{"compound": "bare amorphous HfO₂ substrate", "system": "(dimethylamino)trimethylsilane adsorbed, 1.19 nm² supercell, gas pressure 10 Pa", "method": "transition-state theory on ωB97M-V//r²SCAN+rVV10", "remark": "not checked against measurements; one patch of a glass that a learned potential made", "log10 θ_mol,eq (fractional, non-reactive) at 250 °C": 0.0}
{"compound": "a-SiO₂ (4.1 OH/nm²)", "system": "bis(cyclopentadienyl)cobalt adsorbed on a full inhibitor layer of (dimethylamino)trimethylsilane (bound by SiMe3(NMe2) + H* → SiC3H9* + C2H7N; 2.8 per nm²), 1.45 nm² supercell, gas pressure 10 Pa", "method": "transition-state theory on HSE06-D3(BJ)//r²SCAN+rVV10", "remark": "not checked against measurements; one patch of a glass that a learned potential made; the slab has a lower form; with estimated vibrations", "log10 θ_mol,eq (fractional, non-reactive) at 250 °C": -7.9}